Simulation summary

[DFT-r2SCAN] CdAs2 [I4122], -1% biaxial strain in the (110) plane: computed smallest direct gap = 1.209 eV
[TASK] CBrN [R3m] (remark: doubtful): mean electron effective mass = 1.15 electron masses